First-principles data

RbLuO2(0001)/WSe2(0001); r2SCAN+rVV10; work of separation: 0.335 J m⁻²; shortest nearest-neighbour distance across the interface: 3.67 Å; interface dipole barrier: -2.62 eV
Hf3AlN(021)/trigonal SiO2(10-10), lattice match 2; r2SCAN+rVV10; shortest nearest-neighbour distance across the interface: 1.83 Å; interface dipole barrier: 0.0629 eV